Calculated properties

Crystal & Symmetry & Case & Theory & Remark & Result \\
\hline
amorphous multicomponent oxide with In, Ga and Zn cations in a mole ratio of 1:2:1 & - & O atom (bonded to 2 Ga and 1 Zn; 2.41 Å from the defect) at an O vacancy holding two H (charge +2; as one H on metal and a hydroxyl; the missing O was bonded to 1 In, 2 Ga and 1 Zn; nearest metals Ga at 1.7 Å, Ga at 2.2 Å, In at 2.4 Å, Zn at 2.5 Å and Zn at 3.6 Å) & DFT (r2SCAN) & such values missed their lab check; a learned potential made the glass & nuclear quadrupole coupling constant C_Q of ¹⁷O 5.74 MHz; quadrupolar asymmetry parameter η$_Q$ 0.42 \\
α-cristobalite SiO2(101) with 4.9 single silanols per nm² & - & reaction O-InMe2* + H2O + H2O → O-InMe(OH)* + CH4 + H2O (co-reactant's ligand exchange; following O-H* + InMe3 → O-InMe2* + CH4; the grafted In is bonded to one O and one OH of the surface), 1.63 nm² cell & transition-state theory on rev-vdW-DF2//r2SCAN+rVV10 & r2SCAN+rVV10 missed its lab check on barriers & log10(k/s⁻¹) from the adsorbed state at 100 °C 0.2; log10(k/s⁻¹) from the adsorbed state at 200 °C 2.9; log10(k/s⁻¹) from the adsorbed state at 300 °C 4.6; log10(k/s⁻¹) from the adsorbed state at 400 °C 5.9 \\
hafnon (hafnium silicate) & - & $\mathrm{V_{O}}$-$\mathrm{H_{i}}$ pair, charge -2, spin 1/2, about C1 symmetry, nucleus: Hf with 1 H at 2.02 Å and 7 O at 2.09 to 2.33 Å, 3.13 Å from the atom with the most spin & r2SCAN on HSE06 geometries & - & spin density integrated over the atom's Voronoi cell 0.179 electrons \\
ordinary near-interfacial Si-Si bond in atomistic model 3 of SiO$_2$ on a Si(001) substrate & - & in the silicon, 1.6 Å away from interface 1 & HISS & one site in one model; shallow levels aren't counted & stable charge state throughout the Si band gap 0.00 e \\
AlF$_3$ in the amorphous phase & - & reaction Al* + F* + SiI4(g) → AlI* + SiFI3(g) at a top Al atom (originally bonded to 5 F), surface unit cell of 1.39 nm² & RPBE//r2SCAN+rVV10 & not checked against measurements; one site of one small amorphous model & reaction energy of ligand uptake 0.02 eV \\
amorphous ternary oxide containing indium and zinc in a mole ratio of 1 to 3 & - & O atom (bonded to 2 In and 2 Zn; 3.41 Å from the defect) at an O vacancy (charge +2; the missing O was bonded to 4 In; nearest metals In at 2.2 Å, In at 2.5 Å, In at 2.6 Å, In at 2.6 Å and Zn at 2.9 Å) & LAK on r2SCAN geometries & such values missed their lab check; a learned potential made the glass & nuclear quadrupole coupling constant C_Q of ¹⁷O -2.82 MHz \\
diamond-cubic germanium & - & $\mathrm{V_{Ge}}$, at the measured lattice, charge -1, spin 1/2, about Cs symmetry, nucleus: Ge with 3 Ge at 2.48 to 2.57 Å, 3.49 Å from the atom with the most spin, mean of 2 alike & r2SCAN on HSE06 geometries & probably depends on the cell's size; sensitive to the k-mesh; the isotropic part lacks core polarization & isotropic component of the germanium-73 hyperfine tensor -19.5 MHz; ⁷³Ge axial hyperfine parameter b (defined by A∥ = a + 2b) -1.22 MHz \\
a 5-atom Cu cluster on monolayer MoSe2 & - & lowest form found, unreacted with the surface & rev-vdW-DF2 & the same calculation in r2SCAN+rVV10 missed its lab check & −E$_{form}$ per atom of the adsorbed cluster, relative to isolated adatoms (positive = stable) 0.88 eV; E_(N−1) + E$_1$ − E$_N$ (adsorbed clusters and isolated adatom) 1.32 eV; per-atom energy with the bulk metal as zero 1.47 eV; average binding energy per atom of the supported cluster, free-atom reference (positive = bound) 2.13 eV; energy to split into supported clusters of 3 and 2 atoms 1.59 eV \\
AgI(g) + e⁻ → Ag⁻(g) + I(g) & - & - & ωB97M-V//ωB97X-D3(BJ) & not checked against measurements; includes a large, rough spin-orbit shift & thermochemical threshold at 0 K 1.37 eV \\
wurtzite gallium nitride & - & $\mathrm{B_{Ga}}$-$\mathrm{N_{i}}$ pair, charge +2, spin 1/2, about Cs symmetry, nucleus: N with 1 N at 1.39 Å and 2 Ga at 2.00 to 2.01 Å, 1.39 Å from the atom with the most spin, mean of 2 alike & hybrid DFT (HSE06) & - & PAW-sphere p spin population of the atom 0.070 electrons \\
the reactant complex of the gas-phase ligand exchange WOF4 + AlCl3 → WOClF3 + AlCl2F & - & singlet & ωB97X-D3(BJ) & - & S$_{rel}$ (298 K, 1 bar, separated reactants as zero) -168.3 J/(mol K); O–Al bond length (additional bond between the reactants) 1.82 Å; Mayer bond order of the additional O–Al bond between the two reactants 0.71; Hirshfeld group charge Q of the atoms originating from the first reactant 0.00 e \\
dissociation step [Cu(H$_2$PO$_4$)(H$_2$O)$_4$]⁺ = [Cu(HPO$_4$)(H$_2$O)$_4$] + H⁺ (aqueous) & - & ligand, in any protonation state: phosphate & ωB97M-V/SMD//B3LYP-D4 with 12 explicit outer waters & this method missed its lab check; the method's mean absolute error on like measurements is 1.6 log units & dissociation constant (pKa, 25 °C) -0.1; Δ$_r$G° at 25 °C -0.7 kJ mol⁻¹ \\
elementary step CHNH* → HCN* + H* at the Hf/N-terminated (100) surface of HfN & - & - & rev-vdW-DF2 & not checked against measurements; the program warned about an electronic state & ΔE$_{rxn}$ (species adsorbed separately) 0.09 eV \\
single Mn adatom on clean TiN(100) & - & not reacted with the substrate & r2SCAN+rVV10 & this method missed its lab check & energy required to remove the adatom from the surface to vacuum as a free atom 1.61 eV \\
bare Ru(0001) surface & - & reaction Hf(NMe2)4 → C8H23HfN4* + H* (by C-H scission; Hf(NMe2)4 = tetrakis(dimethylamido)hafnium) at a full inhibitor layer of methoxytrimethylsilane (bound by SiMe3(OMe) → SiC4H11O* + ½ H2; 2.5 per nm²), less one molecule per cell,, 1.57 nm² surface unit cell & r2SCAN+rVV10 & not checked against measurements; no path to this product was searched; the inhibitors move aside, over an unknown barrier & reaction energy to the adsorbed products, relative to the separated reactants -2.08 eV \\
alpha-tungsten & - & $\mathrm{F_{i}}$ migration, path: the lowest for long-range travel & DFT-PBEsol & this method missed its lab check & ΔV$_m$ (> 0 if the migration barrier rises under compression) 0.2 Å³; biaxial strain sensitivity of the activation energy for migration, (110) plane, tension positive, signed minimum over orientations -140 meV/%; rate of change of the diffusion barrier with equibiaxial tensile strain in the (110) plane, highest value over orientations 34 meV/%; lowest (signed) strain coefficient of the migration energy among orientations, under uniaxial tension along [100] -69 meV/%; largest (most positive) strain coefficient of the migration energy among orientations, under uniaxial tension along [100] 32 meV/% \\
amorphous In-Ga-Zn oxide (In:Ga:Zn = 1:3:2) & - & Ga atom (neighbours O at 1.81, 1.83, 1.87 and 1.90 Å; nearest metal Zn at 3.04 Å; 4.14 Å from the defect) at an O vacancy (charge +1; the missing O was bonded to 1 In, 1 Ga and 1 Zn; nearest metals Ga at 1.7 Å, Zn at 2.0 Å, In at 2.5 Å, Ga at 3.1 Å and In at 3.4 Å) & DFT (r2SCAN) & a learned potential made the glass; this form is never the stable one in HSE06 & integrated s spin density within the atom's PAW sphere 0.003 electrons; atomic p spin population (PAW sphere) 0.005 electrons; l = 2 spin population in the atom's PAW augmentation sphere 0.002 electrons \\
BaPd2Sb2 & I4/mmm & r2SCAN structure & DFT (r2SCAN) & without dispersion, so weakly bound layers or chains may lie too far apart & a-axis ρ₀λ figure of merit in the constant-mean-free-path approximation 18.0 ×10⁻¹⁶ Ω m²; c-axis ρ₀λ figure of merit in the constant-mean-free-path approximation 13.1 ×10⁻¹⁶ Ω m²; ratio λ/⟨σ⟩ of mean free path to direction-averaged conductivity (constant λ) 16.0 ×10⁻¹⁶ Ω m² \\
β-silicon nitride & P6$_3$/m & $\mathrm{Bi_{Si}}$, Δμ$_i$ = 0 for all elements, relative to the elemental phases & hybrid DFT (HSE06) & not checked against measurements & formation energy for E$_F$ in the middle of the band gap 7.61 eV; stable charge state q at midgap E$_F$ -1 e; E$_f$(q = +1, E$_F$ = E$_{VBM}$) 6.51 eV; E$_f$(q = -1, E$_F$ = E$_{VBM}$) 10.49 eV; E$_f$(q = -2, E$_F$ = E$_{VBM}$) 15.34 eV; E$_f$(q = -3, E$_F$ = E$_{VBM}$) 20.41 eV \\
dissociative attachment process e + ZrO(OH)$_2$ → O⁻ + Zr(OH)$_2$ in the gas phase & - & - & CCSD(T)//ωB97X-D3(BJ) & not checked against measurements; a ground state's spin is unsure & thermochemical threshold at 0 K 6.21 eV \\
InGaZnO$_4$ quenched into the amorphous state at 3 K ps⁻¹ & - & Ga atom (with a share of the trapped electrons; neighbours O at 1.86 and 1.87 Å; nearest metal Ga at 2.56 Å; 3.53 Å from the defect) at an O vacancy holding one H (charge -1; as H on metal; the missing O was bonded to 1 Ga and 2 Zn; nearest metals Ga at 1.8 Å, Zn at 2.0 Å, Zn at 2.7 Å, Ga at 3.0 Å and Ga at 3.3 Å) & LAK on r2SCAN geometries & such values missed their lab check; a learned potential made the glass; metals trap two of the electrons, and in HSE06 such forms are almost never as stable as charge +1; includes a lasting rearrangement of the glass & ⁷¹Ga C_Q 51.9 MHz; quadrupolar asymmetry parameter η$_Q$ 0.47 \\
an isolated pair of neutral H and Br atoms & - & lowest electronic state found, relative to the separate atoms & scalar-relativistic MP2 & not checked against measurements & interatomic potential at 0.6 Å 47.47 eV; interatomic potential at 0.7 Å 26.06 eV; interatomic potential at 0.8 Å 13.15 eV; interatomic potential at 0.9 Å 5.408 eV; interatomic potential at 1 Å 0.838 eV; interatomic potential at 1.1 Å -1.774 eV \\
gas-phase ion-pair formation e⁻ + SbCl2(OEt) → SbCl(OEt)⁺ + Cl⁻ + e⁻ & - & - & CCSD(T)//ωB97X-D3(BJ) & not checked against measurements & thermochemical threshold at 0 K 7.51 eV \\
Ge(001)-(2×1) with all other surface sites capped by H & - & reaction PH3(g) → PH2* + H* (dissociative adsorption; PH2 goes to the Ge atom and H to the Sn atom) at the two atoms of one dimer (bare Ge and bare Sn), surface cell area 2.56 nm² & transition-state theory on HSE06-D3(BJ)//r2SCAN+rVV10 & r2SCAN+rVV10 missed its lab check on barriers & log10 r (r in s⁻¹ per free site), from the gas phase at 1 Torr and 300 °C 2.2; log10 r (r in s⁻¹ per free site), from the gas phase at 1 Torr and 400 °C 2.2; log10 r (r in s⁻¹ per free site), from the gas phase at 1 Torr and 500 °C 2.2; log10(k/s⁻¹) from the adsorbed state at 300 °C 3.3; log10(k/s⁻¹) from the adsorbed state at 400 °C 4.6; log10(k/s⁻¹) from the adsorbed state at 500 °C 5.6 \\
gas-phase reaction HfCpCl3 + Si(OH)3(Si(OH)3) → Hf(Si(OH)3)CpCl2 + SiCl(OH)3 & - & second reactant: a molecular model of an oxygen vacancy, which is an Si-Si bond; surface modeled: silica & ωB97X-D3(BJ) & - & new Hf–Si bond length in the first product 2.68 Å; Mayer bond order between the newly bonded Hf and Si atoms in the first product 0.94; Hirshfeld stockholder charge on the first product's hafnium atom 0.49 e; Si–Cl internuclear separation for the new bond in the second-listed product 2.06 Å; Mayer's bond order for the new silicon-chlorine bond in the second-listed product 1.13; net charge on Si in the second product from Hirshfeld population analysis 0.52 e \\
the reaction MoO2Cl2* + Si* → MoO2Cl* + SiCl* on Mo(110) precovered with 16.9 Si per nm² & - & 1.12 nm² cell & RPBE//rev-vdW-DF2 & the surface itself rearranges; the layer rearranges into a higher form than its reference, and a lower one may exist; a ligand has nearly left the adsorbed molecule & E$_{act}$ vs. separately adsorbed reactants 0.68 eV \\
an interstitial O2 molecule in amorphous In-Ga-Zn oxide (In:Ga:Zn = 3:1:2) & - & at a site beside a void where it rests at charge 0 as a triplet O2 molecule, with O bonded to In at 2.59 Å, and O bonded to no metal, Fermi level at the conduction band minimum, against O2 gas & DFT (r2SCAN) & a learned potential made the glass; not checked against measurements, and a related check on crystals missed; without dispersion; one site in one model & energy of formation for charge state 0 0.74 eV; energy of formation for charge state -1 0.55 eV; energy of formation for charge state -2 0.51 eV \\
gas-phase ion-pair formation e⁻ + PH(OMe) → P(OMe)⁺ + H⁻ + e⁻ & - & - & PBE0-D3(BJ)//ωB97X-D3(BJ) & not checked against measurements & thermochemical threshold at 0 K 10.48 eV \\
V single atom on pristine 1H-phase MoTe$_2$ monolayer, free-standing & - & - & r2SCAN+rVV10 & this method missed its lab check & E$_{ads}$ at the most favorable site, referenced to the isolated atom, positive for binding 4.04 eV; transition-state energy relative to the isolated atom, for passage through the sheet -0.85 eV; most favourable site energy per V atom relative to bulk V 0.87 eV; energy change on moving one V atom from the bulk to the transition state for crossing the sheet 4.06 eV \\
planar-constrained hexagonal h-AlN with 16.7% of the cations replaced by In & - & lattice-matched in plane to wurtzite (0001), biaxially strained by -3%, one SQS supercell (Al$_{40}$In$_8$N$_{48}$) & DFT-PBEsol & not checked against measurements & energy difference from the wurtzite film, E − E$_{film}$(wurtzite) 689.8 meV per formula unit \\
anatase TiO$_2$ co-doped with 1 Nd on Ti and 1 F on O sites per 8 formula units & - & lowest-energy arrangement identified, unstressed, Cm, a ≤ b in the ideal anatase setting & DFT-PBEsol & the same calculation in r2SCAN+rVV10 missed its lab check; the cell is polar, so this may be a frozen ferroelectric's response & soft phonon frequency for polarization along a 127 cm-1; soft-mode frequency (E ∥ b) 27 cm-1; frequency of the c-polarised soft phonon 298 cm-1; soft-mode fraction of the ionic dielectric constant along a 0.14; ratio of the soft-mode dielectric strength to the ionic permittivity along b 0.82; ratio of the soft-mode dielectric strength to the ionic permittivity along c 0.13 \\
the gas-phase dissociation Sn(tBu)⁺ → Sn⁺ + tBu & - & - & ωB97M-V//ωB97X-D3(BJ) & not checked against measurements & reaction energy for dissociation at 0 K 2.31 eV \\